When Rb3Zn2PdF9 (P-3m1) is calculated with HSE, the calculated electronic band gap is 3.69 eV. We ran HSE on Ag6OF4 (Cc) and found that its calculated electronic band gap is 1.05 eV.